According to r2SCAN meta-GGA, an In atom (bonded to 6 O; 3.74 Å from the defect) at interstitial H (charge -1; as H on metal; nearest metals Ga at 1.6 Å, Zn at 3.0 Å, In at 3.0 Å, Zn at 3.1 Å and Ga at 3.2 Å) in amorphous InGaZnO4 (cooled at 270 K/ps) (remark: not checked against measurements; a learned potential made the glass; usually not the lowest form at this charge; includes a lasting rearrangement of the glass; without the cell's charged background, about 0.2 eV higher per unit of positive charge; with the core hole its sign may differ) has an In 1s XPS binding energy shift (initial-state approximation) referenced to the mean of all In sites in the defect-free film of -0.18 eV and an initial-state In 1s core-level shift (CLS) from the same atom's binding energy in the pristine structure of -0.16 eV.
At the r2SCAN meta-GGA level, an In atom (bonded to 6 O; 3.50 Å from the defect) at interstitial H (charge -1; as a hydroxyl; nearest metals Zn at 2.3 Å, Zn at 2.6 Å, Zn at 2.6 Å, In at 2.7 Å and Ga at 3.0 Å) in amorphous In-Ga-Zn oxide (In:Ga:Zn = 5:1:3) (remark: not checked against measurements; a learned potential made the glass; it may ionize in a larger cell; metals trap two of the electrons, and in HSE06 such forms are almost never as stable as charge +1; without the cell's charged background, about 0.2 eV higher per unit of positive charge; with the core hole its sign may differ) shows an In 1s XPS binding energy shift (initial-state approximation) referenced to the mean of all In sites in the defect-free film of -0.63 eV and an initial-state In 1s core-level shift (CLS) from the same atom's binding energy in the pristine structure of 0.01 eV.
At the r2SCAN meta-GGA level, an In atom (bonded to 5 O; to 6 O without the defect; 2.45 Å from the defect) at an O vacancy (charge +2; the missing O was bonded to 3 In and 1 Zn; nearest metals In at 2.4 Å, In at 2.5 Å, Zn at 2.7 Å, In at 2.9 Å and Zn at 3.1 Å) in amorphous InGaZnO_x (In/Ga/Zn molar ratio 5/1/6) (remark: not checked against measurements; a learned potential made the glass; without the cell's charged background, about 0.2 eV higher per unit of positive charge; with the core hole its sign may differ) shows an In 1s XPS binding energy shift (initial-state approximation) referenced to the mean of all In sites in the defect-free film of 0.51 eV and an initial-state In 1s core-level shift (CLS) from the same atom's binding energy in the pristine structure of 0.49 eV.
At the r2SCAN meta-GGA level, an In atom (with a share of the trapped electrons; neighbours O at 2.07, 2.15 and 2.27 Å; nearest metal Ga at 2.70 Å; 2.58 Å from the defect) at interstitial H (charge -1; as a hydroxyl; nearest metals In at 2.6 Å, Ga at 2.6 Å, In at 2.6 Å, Ga at 2.9 Å and Ga at 3.3 Å) in amorphous In-Ga-Zn oxide (In:Ga:Zn = 1:2:1) (remark: not checked against measurements; a learned potential made the glass; metals trap two of the electrons, and in HSE06 such forms are almost never as stable as charge +1; includes a lasting rearrangement of the glass; without the cell's charged background, about 0.2 eV higher per unit of positive charge; with the core hole its sign may differ) shows an In 1s XPS binding energy shift (initial-state approximation) referenced to the mean of all In sites in the defect-free film of 0.47 eV and an initial-state In 1s core-level shift (CLS) from the same atom's binding energy in the pristine structure of 0.12 eV.
At the r2SCAN meta-GGA level, an In atom (bonded to 6 O; 3.37 Å from the defect) at interstitial H (charge -1; as a hydroxyl; nearest metals Ga at 2.5 Å, Ga at 2.7 Å, In at 2.8 Å, In at 3.0 Å and Ga at 3.2 Å) in amorphous In-Ga-Zn oxide (In:Ga:Zn = 2:3:1) (remark: not checked against measurements; a learned potential made the glass; it may ionize in a larger cell; metals trap two of the electrons, and in HSE06 such forms are almost never as stable as charge +1; without the cell's charged background, about 0.2 eV higher per unit of positive charge; with the core hole its sign may differ) shows an In 1s XPS binding energy shift (initial-state approximation) referenced to the mean of all In sites in the defect-free film of -0.37 eV and an initial-state In 1s core-level shift (CLS) from the same atom's binding energy in the pristine structure of -0.26 eV.
According to r2SCAN meta-GGA, an In atom (bonded to 5 O; 3.19 Å from the defect) at interstitial H (charge -1; as a hydroxyl; nearest metals Zn at 2.3 Å, Zn at 2.5 Å, Zn at 2.6 Å, In at 2.9 Å and Zn at 2.9 Å) in amorphous InGaZnO_x (In/Ga/Zn molar ratio 1/1/2) (remark: not checked against measurements; a learned potential made the glass; it may ionize in a larger cell; metals trap two of the electrons, and in HSE06 such forms are almost never as stable as charge +1; includes a lasting rearrangement of the glass; without the cell's charged background, about 0.2 eV higher per unit of positive charge; with the core hole its sign may differ) has an In 1s XPS binding energy shift (initial-state approximation) referenced to the mean of all In sites in the defect-free film of 0.32 eV and an initial-state In 1s core-level shift (CLS) from the same atom's binding energy in the pristine structure of 0.56 eV.
At the r2SCAN meta-GGA level, an In atom (bonded to 5 O; 3.68 Å from the defect) at interstitial H (charge -1; as H on metal; nearest metals Ga at 1.6 Å, Ga at 2.5 Å, Zn at 2.8 Å, Zn at 2.9 Å and Zn at 3.4 Å) in amorphous In-Ga-Zn oxide (In:Ga:Zn = 1:3:2) (remark: not checked against measurements; a learned potential made the glass; usually not the lowest form at this charge; includes a lasting rearrangement of the glass; without the cell's charged background, about 0.2 eV higher per unit of positive charge; with the core hole its sign may differ) shows an In 1s XPS binding energy shift (initial-state approximation) referenced to the mean of all In sites in the defect-free film of 0.35 eV and an initial-state In 1s core-level shift (CLS) from the same atom's binding energy in the pristine structure of 0.12 eV.
According to r2SCAN meta-GGA, an In atom (bonded to 5 O; to 6 O without the defect; 2.51 Å from the defect) at an O vacancy (charge +2; the missing O was bonded to 4 In; nearest metals In at 2.2 Å, In at 2.5 Å, In at 2.6 Å, In at 2.6 Å and In at 3.7 Å) in amorphous InGaZnO_x (In/Ga/Zn molar ratio 10/1/1) (remark: not checked against measurements; a learned potential made the glass; without the cell's charged background, about 0.2 eV higher per unit of positive charge; with the core hole its sign may differ) has an In 1s XPS binding energy shift (initial-state approximation) referenced to the mean of all In sites in the defect-free film of 0.26 eV and an initial-state In 1s core-level shift (CLS) from the same atom's binding energy in the pristine structure of 0.27 eV.
At the r2SCAN meta-GGA level, an In atom (bonded to 6 O; 3.86 Å from the defect) at an O vacancy holding one H (charge +1; as H on metal; the missing O was bonded to 3 In and 1 Ga; nearest metals Ga at 2.0 Å, In at 2.3 Å, In at 2.4 Å, In at 2.5 Å and In at 2.9 Å) in amorphous In-Ga-Zn oxide (In:Ga:Zn = 3:1:1) (remark: not checked against measurements; a learned potential made the glass; without the cell's charged background, about 0.2 eV higher per unit of positive charge; with the core hole its sign may differ) shows an In 1s XPS binding energy shift (initial-state approximation) referenced to the mean of all In sites in the defect-free film of -0.08 eV and an initial-state In 1s core-level shift (CLS) from the same atom's binding energy in the pristine structure of 0.16 eV.
At the r2SCAN meta-GGA level, an In atom (bonded to 5 O; 2.60 Å from the defect) at an O vacancy holding two H (charge +2; as one H on metal and a hydroxyl; the missing O was bonded to 3 In and 1 Zn; nearest metals Zn at 1.9 Å, In at 2.2 Å, In at 2.2 Å, In at 2.7 Å and Zn at 3.3 Å) in amorphous In-Zn mixed oxide with a molar In-to-Zn ratio of 1:1 (remark: not checked against measurements; a learned potential made the glass; the structure isn't a minimum in HSE06; without the cell's charged background, about 0.2 eV higher per unit of positive charge; with the core hole its sign may differ) shows an In 1s XPS binding energy shift (initial-state approximation) referenced to the mean of all In sites in the defect-free film of 0.45 eV and an initial-state In 1s core-level shift (CLS) from the same atom's binding energy in the pristine structure of 0.13 eV.
According to r2SCAN meta-GGA, an In atom (bonded to 5 O; 2.66 Å from the defect) at interstitial H (charge -1; as a hydroxyl; nearest metals Ga at 2.4 Å, In at 2.6 Å, In at 2.7 Å, Zn at 3.3 Å and In at 3.6 Å) in amorphous InGaZnO_x (In/Ga/Zn molar ratio 3/1/2) (remark: not checked against measurements; a learned potential made the glass; it may ionize in a larger cell; metals trap two of the electrons, and in HSE06 such forms are almost never as stable as charge +1; without the cell's charged background, about 0.2 eV higher per unit of positive charge; with the core hole its sign may differ) has an In 1s XPS binding energy shift (initial-state approximation) referenced to the mean of all In sites in the defect-free film of -0.06 eV and an initial-state In 1s core-level shift (CLS) from the same atom's binding energy in the pristine structure of -0.21 eV.
At the r2SCAN meta-GGA level, an In atom (bonded to 5 O; 2.61 Å from the defect) at an O vacancy holding one H (charge +1; as H on metal; the missing O was bonded to 4 In; nearest metals In at 2.1 Å, In at 2.2 Å, In at 2.6 Å, In at 3.0 Å and In at 3.5 Å) in amorphous In-Zn mixed oxide with a molar In-to-Zn ratio of 2:1 (remark: not checked against measurements; a learned potential made the glass; without the cell's charged background, about 0.2 eV higher per unit of positive charge; with the core hole its sign may differ) shows an In 1s XPS binding energy shift (initial-state approximation) referenced to the mean of all In sites in the defect-free film of 0.32 eV and an initial-state In 1s core-level shift (CLS) from the same atom's binding energy in the pristine structure of 0.36 eV.
At the r2SCAN meta-GGA level, an In atom (bonded to 5 O; to 6 O without the defect; 2.68 Å from the defect) at interstitial H (charge +1; as a hydroxyl; nearest metals Zn at 2.4 Å, Zn at 2.5 Å, Zn at 2.6 Å, In at 2.7 Å and Zn at 2.8 Å) in amorphous In-Zn mixed oxide with a molar In-to-Zn ratio of 1:3 (remark: not checked against measurements; a learned potential made the glass; includes a lasting rearrangement of the glass; without the cell's charged background, about 0.2 eV higher per unit of positive charge; with the core hole its sign may differ) shows an In 1s XPS binding energy shift (initial-state approximation) referenced to the mean of all In sites in the defect-free film of 0.09 eV and an initial-state In 1s core-level shift (CLS) from the same atom's binding energy in the pristine structure of 0.30 eV.
According to r2SCAN meta-GGA, an In atom (bonded to 5 O; 3.80 Å from the defect) at interstitial H (charge +1; as a hydroxyl; nearest metals In at 2.6 Å, In at 2.8 Å, Ga at 2.8 Å, In at 2.9 Å and Ga at 3.1 Å) in amorphous InGaZnO_x (In/Ga/Zn molar ratio 2/1/1) (remark: not checked against measurements; a learned potential made the glass; without the cell's charged background, about 0.2 eV higher per unit of positive charge; with the core hole its sign may differ) has an In 1s XPS binding energy shift (initial-state approximation) referenced to the mean of all In sites in the defect-free film of 0.14 eV and an initial-state In 1s core-level shift (CLS) from the same atom's binding energy in the pristine structure of 0.14 eV.
According to r2SCAN meta-GGA, an In atom (neighbours O at 2.10, 2.21, 2.22, 2.22 and 2.33 Å; H at 1.88 Å; nearest metal Ga at 3.04 Å; 1.88 Å from the defect) at an O vacancy holding two H (charge 0; as two H on metals; the missing O was bonded to 3 In and 1 Ga; nearest metals Ga at 1.9 Å, In at 2.2 Å, In at 2.3 Å, In at 2.5 Å and In at 3.4 Å) in amorphous In-Ga mixed oxide with a molar In-to-Ga ratio of 2:1 (remark: not checked against measurements; a learned potential made the glass; with the core hole its sign may differ) has an In 1s XPS binding energy shift (initial-state approximation) referenced to the mean of all In sites in the defect-free film of 0.55 eV and an initial-state In 1s core-level shift (CLS) from the same atom's binding energy in the pristine structure of 0.06 eV.
At the r2SCAN meta-GGA level, an In atom (bonded to 5 O; 3.98 Å from the defect) at an O vacancy (charge 0; the missing O was bonded to 3 In; nearest metals In at 1.8 Å, In at 1.9 Å, In at 2.5 Å, In at 3.2 Å and Zn at 3.5 Å) in amorphous InGaZnO_x (In/Ga/Zn molar ratio 2/1/2) (remark: not checked against measurements; a learned potential made the glass; with the core hole its sign may differ) shows an In 1s XPS binding energy shift (initial-state approximation) referenced to the mean of all In sites in the defect-free film of 0.16 eV and an initial-state In 1s core-level shift (CLS) from the same atom's binding energy in the pristine structure of -0.13 eV.